Task: estimate the rev-vdW-DF2 result for SiH4 adsorbed on CsCl-type RuSi(110), Ru/Si termination, Si precoverage 14.4 nm⁻² (surface cell area 0.97 nm²).
Answer: Si–H bond length in the adsorbate 1.49 Å